Simulation summary

formula & space group & system & theory & result \\
\hline
SrCuTeF & P4/nmm, No. 129 & - & r²SCAN+D3(BJ) & formation energy from the elements -2.14 eV/atom \\
PbIn$_{2}$O$_{4}$ & Fd$\bar{3}$m, No. 227 & in the CaIn$_{2}$O$_{4}$ lattice & LDA (VWN) & calculated E$_{g}$ (direct) 2.291 eV \\